r²SCAN0 run on GeSb4S7 (P-3m1), (0001)-plane biaxial strain: +1.5% finished: computed E_g^dir = 1.546 eV
DFT (PBEsol) run on NiUP2 (P4/nmm), (001)-plane biaxial strain: +1% finished: lattice constant a = 3.732 angstrom, unit-cell parameter c = 8.848 angstrom, density = 9.665 g cm⁻³, mean NN distance = 2.516 angstrom, minimum first-shell distance around U = 2.808 angstrom, distance from uranium to the furthest atom in its first coordination sphere = 2.982 angstrom
PET-OMat-S (machine-learned potential) run on CuMnSc2Si4 (Amm2) finished: G_H = 52.79 GPa, Hill Young's modulus E_H = 135.9 GPa, ν_H = 0.287, longitudinal sound velocity v_l (polycrystalline) = 6.422 km s⁻¹, transverse sound velocity v_t of the polycrystalline aggregate = 3.509 km s⁻¹, θ_D from elastic constants = 467.0 K
DFT (r2SCAN) run on AgMnSrP (P4/nmm) finished: density = 5.661 g cm⁻³, mean NN distance = 2.614 angstrom, lattice constant a = 3.794 angstrom, unit-cell parameter c = 11.47 angstrom, mean Ag-site bond distance (CN = 4) = 2.683 angstrom
PET-OMat-S (machine-learned potential) run on PtCoZr2Si2 (C2/m) (remark: without LO-TO splitting) finished: highest optical phonon frequency at Γ = 374 1/cm
DFT (r2SCAN) run on Mo2NbTa (Pmmm), -3% biaxial strain parallel to (010), zero out-of-plane strain (remark: without LO-TO splitting) finished: highest optical phonon frequency at Γ = 282 1/cm
vdW-DF-C09 run on In2Te3 (P3m1) finished: E_f = -0.02 eV per atom; vs experiment: In2Te3 (ZnS type, F-43m): formation enthalpy -199 kJ/mol (298 K)
DFT (r2SCAN) run on Ir10CrV (Imm2) finished: E_f = -0.18 eV per atom
DFT (r2SCAN) run on AlIn3P2Sb2 (P3m1), (10-10)-plane biaxial strain: +1% finished: unit-cell parameter c = 14.46 angstrom, density = 4.820 g cm⁻³, mean NN distance = 2.598 angstrom, minimum first-shell distance around In = 2.579 angstrom, distance from indium to the furthest atom in its first coordination sphere = 2.855 angstrom, lattice strain Δd/d_0 of the (10-10) planes = -0.824 %
DFT (PBEsol) run on Ga3Fe13 (Amm2), at a pressure of 10 GPa finished: DOS within ~0.4 eV of E_F = 0.943 states/eV per atom, spin polarization P close to the Fermi level = -11.17 %, max. atomic spin moment m_s = 2.259 Bohr magnetons
DFT (PBEsol) run on InCo6Fe5 (Immm), (001)-plane biaxial strain: -0.8% finished: total magnetic moment per atom = 1.93 μB per atom
OFR2 run on VMgBr6 (R-3), (0001)-plane biaxial strain: +3% finished: DOS within ~0.2 eV of E_F = 0.562 states/eV per atom, spin polarization P close to the Fermi level = 99.74 %, max. atomic spin moment m_s = 1.280 Bohr magnetons
TASK run on CBrN (Imm2) finished: m_e* = 0.96 m0
DFT (PBEsol) run on Ru4AgIr2 (Imm2), at a pressure of 4 GPa finished: cell volume per atom = 13.8 A^3/atom
DFT (r2SCAN) run on Co2IrRu3Nb2 (Pmm2) finished: density = 12.09 g cm⁻³, mean NN distance = 2.637 angstrom, lattice constant a = 3.798 angstrom, cell parameter along the b axis = 3.841 angstrom, unit-cell parameter c = 7.522 angstrom, mean Nb-site bond distance (CN = 12) = 2.687 angstrom
PBEsol+SOC run on CmPd3 (Pm-3m), uniaxially strained by +3% along [110] finished: total magnetic moment per atom = 0.00 μB per atom